{"compound": "layered hexagonal (held flat) GaN with Li on 2.08% of the cation sites and Zr on 4.17% of the cation sites", "system": "stress-free, one quasi-random Ga45Zr2LiN48 cell", "method": "DFT (r2SCAN)", "remark": "the same calculation in HSE06 missed its lab check", "calculated band-gap energy (counting any defect levels) [eV]": 1.77}
{"compound": "polar o-HfO2 with 6.25% of the cations replaced by Si", "system": "-2% biaxially strained (001) film, disorder represented by a single Hf30Si2O64 SQS, concerted polarization flip, polar and spacer layers exchanging roles", "method": "HSE06 on r2SCAN+rVV10 geometries", "calculated band-gap energy (at the transition state) [eV]": 6.26}
{"compound": "(21-30) 180° domain wall in wurtzite CuBr", "system": "IDB* inversion domain boundary, kinks every 2½ unit cells, wall step by motion of these kinks, biaxial strain of +3% normal to the c axis", "method": "r2SCAN+rVV10", "remark": "not checked against measurements; small changes of the gap are unreliable", "calculated band-gap energy (of a single domain, on the supercell's k-mesh) [eV]": 0.87, "calculated band-gap energy (with the walls, on the supercell's k-mesh) [eV]": 0.88, "VBM position relative to the single-domain VBM [eV]": -0.04, "CBM shift with respect to the single domain [eV]": -0.03}
{"compound": "Hf0.5Zr0.5O2 (polar orthorhombic, Pca2_1) with La on 6.25% of cation sites and O-site vacancies of which 1.56% of O sites are compensating and 3.12% uncompensated", "system": "cell and ions relaxed to zero stress, single Hf15Zr15La2O61 SQS cell", "method": "r2SCAN+rVV10", "remark": "not checked against measurements", "calculated band-gap energy (counting any defect levels) [eV]": 0.62}
{"compound": "S-doped anatase TiO2 (1 S replacing O per 8 f.u.)", "system": "sp. gr. P1, zero external stress", "method": "HSE06 on r2SCAN+rVV10 geometries", "remark": "not checked against measurements; functionals give different space groups", "calculated band-gap energy [eV]": 2.80}
{"compound": "P21/c monoclinic phase of Hf0.5Zr0.5O2 with Ti dopants occupying 37.5% of cation sites", "system": "cell and ions relaxed to zero stress, single Ti12Hf10Zr10O64 SQS cell", "method": "DFT (r2SCAN)", "remark": "not checked against measurements", "calculated band-gap energy (counting any defect levels) [eV]": 3.14}
{"compound": "perovskite CaTiO3 with 1 Ti replaced by Nb and 1 O by N in a supercell of 8 formula units", "system": "energetically preferred among sampled configurations, mechanically free, P1 structure", "method": "DFT (LDA)", "remark": "not checked against measurements", "calculated band-gap energy [eV]": 1.84}
{"compound": "(Zn, Zr) co-doped layered hexagonal GaN with 8.33% Zn and 8.33% Zr on the cation sites, layers held flat", "system": "cell and ions relaxed to zero stress, single Ga40Zn4Zr4N48 SQS cell", "method": "HSE06 on r2SCAN+rVV10 geometries", "remark": "this method missed its lab check", "calculated band-gap energy (counting any defect levels) [eV]": 2.51}
{"compound": "tetragonal (P42/nmc) HfO2 doped with W on 12.5% of the cation sites and charge-compensating vacancies on 6.25% of the cation sites", "system": "cell and ions relaxed to zero stress, single Hf26W4O64 SQS cell", "method": "HSE06 on r2SCAN+rVV10 geometries", "remark": "not checked against measurements; the tetragonal cell is distorted, and is tetragonal only on average", "calculated band-gap energy (counting any defect levels) [eV]": 3.98}
{"compound": "tetragonal (P42/nmc) ZrO2 with Si on 6.25% of the cation sites", "system": "stress-free, one quasi-random Zr30Si2O64 cell", "method": "DFT (LDA)", "remark": "not checked against measurements", "calculated band-gap energy (counting any defect levels) [eV]": 4.08}
{"compound": "zinc blende GaN with La on 33.3% of the cation sites", "system": "stress-free, one quasi-random Ga32La16N48 cell", "method": "DFT-PBEsol", "remark": "the same calculation in HSE06 missed its lab check", "calculated band-gap energy (counting any defect levels) [eV]": 1.32}
{"compound": "antipolar orthorhombic (Pbca) Hf0.5Zr0.5O2 with Co on 6.25% of the cation sites and compensating vacancies on 3.12% of the O sites", "system": "stress-free, one quasi-random Hf15Zr15Co2O62 cell", "method": "HSE06 on r2SCAN+rVV10 geometries", "remark": "not checked against measurements", "calculated band-gap energy (counting any defect levels) [eV]": 4.35}
{"compound": "α-PbO2-type TiO2 with 2 La for Ti and 1 O vacancy in 16 formula units", "system": "lowest arrangement found, stress-free, space group P1", "method": "HSE06 on r2SCAN+rVV10 geometries", "remark": "not checked against measurements; the α-PbO2-type cell is partly reconstructed; the α-PbO2-type cell's phonons weren't tested", "calculated band-gap energy [eV]": 4.17}
{"compound": "Si-doped rutile TiO2 (1 Si replacing Ti in 8 formula units)", "system": "pseudomorphic (110) layer, equibiaxial strain -2%, crystal symmetry C2/m", "method": "DD-PBE0 on r2SCAN+rVV10 geometries", "remark": "not checked against measurements; for one orientation of the dopants", "calculated band-gap energy [eV]": 3.27}
{"compound": "monoclinic (P21/c) HfO2 with Fe on 6.25% of the cation sites and compensating vacancies on 1.56% of the O sites", "system": "stress-free, one quasi-random Hf30Fe2O63 cell", "method": "DFT (r2SCAN)", "remark": "not checked against measurements", "calculated band-gap energy (counting any defect levels) [eV]": 1.94}
{"compound": "perovskite (SrTiO3)_4 containing 3 substitutional Ba at Sr positions", "system": "lowest arrangement found, (111) film at +2% biaxial strain, space group Pm", "method": "DFT (LDA)", "remark": "not checked against measurements; for one orientation of the dopants", "calculated band-gap energy [eV]": 2.19}
{"compound": "Mg-Zr codoped zincblende AlN with 8.33% and 8.33% of the cations replaced, respectively", "system": "cell and ions relaxed to zero stress, single Al40Mg4Zr4N48 SQS cell", "method": "HSE06 on r2SCAN+rVV10 geometries", "remark": "this method missed its lab check", "calculated band-gap energy (counting any defect levels) [eV]": 3.27}
{"compound": "wurtzite GaN with Gd on 16.7% of the cation sites", "system": "(0001) film at 0% biaxial strain, one quasi-random Ga40Gd8N48 cell", "method": "DFT (LDA)", "remark": "the same calculation in HSE06 missed its lab check; 4f levels left out", "calculated band-gap energy (counting any defect levels) [eV]": 1.95}
{"compound": "wurtzite-structure ZnO with 4.17% of its cation sites occupied by Be", "system": "cell and ions relaxed to zero stress, single Zn46Be2O48 SQS cell", "method": "DFT (LDA)", "remark": "the same calculation in HSE06 missed its lab check", "calculated band-gap energy (counting any defect levels) [eV]": 0.94}
{"compound": "ZnO in the wurtzite structure", "system": "(0001) film, biaxial strain ε = -1%, lowest-lying unconstrained +P to −P path found, 48 f.u.", "method": "HSE06 on r2SCAN+rVV10 geometries", "calculated band-gap energy (at the transition state) [eV]": 2.56}
{"compound": "wurtzite Al0.75Sc0.25N alloyed with Zn and Si at 8.33% and 8.33% of the cation sites, respectively", "system": "σ = 0, Al28Sc12Si4Zn4N48 SQS (one configuration), homogeneous P reversal, wurtzite → h-BN-like → inverted wurtzite", "method": "HSE06 on r2SCAN+rVV10 geometries", "calculated band-gap energy (at the transition state) [eV]": 3.06}
{"compound": "Ruddlesden-Popper Sr3Ti2O7 supercell (2 f.u.) containing 2 K on the Sr sublattice and 2 Ta on the Ti sublattice", "system": "energetically preferred among sampled configurations, mechanically free, C2 structure", "method": "DD-PBE0 on r2SCAN+rVV10 geometries", "remark": "not checked against measurements", "calculated band-gap energy [eV]": 4.06}
{"compound": "polar orthorhombic (Pca21) HfO2 with Gd on 6.25% of the cation sites and compensating vacancies on 1.56% of the O sites", "system": "(001) film at +2% biaxial strain, one quasi-random Hf30Gd2O63 cell", "method": "r2SCAN+rVV10", "remark": "not checked against measurements; 4f levels left out", "calculated band-gap energy (counting any defect levels) [eV]": 3.81}
{"compound": "polar Pca2₁ HfO2 with cation-site fractions of 3.12% Al and 3.12% Nb", "system": "cell and ions relaxed to zero stress, single Hf30AlNbO64 SQS cell", "method": "DFT (LDA)", "remark": "not checked against measurements", "calculated band-gap energy (counting any defect levels) [eV]": 3.06}
{"compound": "LaScO3 crystallized in a perovskite lattice", "system": "biaxially strained (110) film, ε = -2%, Pnma structure", "method": "DD-PBE0 on r2SCAN+rVV10 geometries", "remark": "not checked against measurements", "calculated band-gap energy [eV]": 6.05}
{"compound": "wurtzite AlN with Mg on 25% of the cation sites and Ta on 12.5% of the cation sites", "system": "(0001) film at -1% biaxial strain, one quasi-random Al30Mg12Ta6N48 cell, uniform polarization reversal through the layered hexagonal structure", "method": "HSE06 on r2SCAN+rVV10 geometries", "calculated band-gap energy (at the transition state) [eV]": 1.59}
{"compound": "polar o-ZrO2 with 6.25% of the cations replaced by Ce", "system": "(001) film, in-plane biaxial strain 0%, a single quasi-random Zr30Ce2O64 configuration", "method": "HSE06 on r2SCAN+rVV10 geometries", "remark": "not checked against measurements", "calculated band-gap energy (counting any defect levels) [eV]": 3.98}
{"compound": "NaCl-type GaN with 12.5% Zn and 4.17% Mo substitution on the cation sublattice", "system": "cell and ions relaxed to zero stress, single Ga40Zn6Mo2N48 SQS cell", "method": "HSE06 on r2SCAN+rVV10 geometries", "remark": "this method missed its lab check", "calculated band-gap energy (counting any defect levels) [eV]": 1.86}
{"compound": "oxygen-deficient tetragonal HfO2 (P42/nmc), 3.12% of O sites vacant with no charge compensation", "system": "clamping: polar-phase (001) plane at -2% biaxial strain, orientation: lowest in energy for this phase, cell: Hf32O62", "method": "HSE06 on r2SCAN+rVV10 geometries", "remark": "not checked against measurements", "calculated band-gap energy (counting any defect levels) [eV]": 2.17}
{"compound": "Cr-substituted polar orthorhombic Hf0.5Zr0.5O2 with Cr on 18.8% of cation sites and 4.69% of the O sites vacant to compensate it", "system": "cell and ions relaxed to zero stress, single Hf13Zr13Cr6O61 SQS cell", "method": "hybrid DFT (HSE06)", "remark": "not checked against measurements", "calculated band-gap energy (counting any defect levels) [eV]": 3.87}
{"compound": "tetragonal (P42/nmc) ZrO2 with Sc on 3.12% of the cation sites and Cl on 1.56% of the anion sites", "system": "stress-free, one quasi-random Zr31ScO63Cl cell", "method": "r2SCAN+rVV10", "remark": "not checked against measurements", "calculated band-gap energy (counting any defect levels) [eV]": 4.43}
{"compound": "2D NbOCl2 (monolayer, NbOI2 prototype)", "system": "relaxed from a polar start", "method": "HSE06 on r2SCAN+rVV10 geometries", "remark": "not checked against measurements", "calculated band-gap energy [eV]": 1.87}